DFT results

We ran TM on ZrNbAs [I4/mmm] and found that its cell volume per atom is 18.1 Å³/atom.
When Nb2MoRu4Ag [P4/mmm] is calculated with MACE-MPA-0 (machine-learned potential), the c44 is 96.62 GPa, the Poisson's ratio from the Hill-averaged bulk and shear moduli is 0.366, the longitudinal sound velocity v_l (polycrystalline) is 5.650 km s⁻¹, the transverse acoustic velocity v_T in polycrystalline form is 2.596 km s⁻¹ and the Debye temperature from elastic constants is 348.5 K.
We ran DFT-PBEsol on RuPtAgAl3 [Amm2] and found that its cell volume per atom is 14.7 Å³/atom.
We ran DFT (r2SCAN) on CaSr3S4 [P4/mmm] (remark: without LO-TO splitting) and found that its highest phonon wavenumber at q = 0 (without LO–TO splitting) is 283 cm^-1.